We ran DFT-PBEsol on F interstitial solute at the Sigma 3 (112) symmetric tilt grain boundary with [11̄0] tilt axis in CsCl-type IrAl (Γ = 1/0.88 atoms/nm²) (remark: not checked against measurements) and found that its ΔE_seg for the preferred segregation site, vs an interstitial site in bulk IrAl (<0 = bound) is -2.24 eV.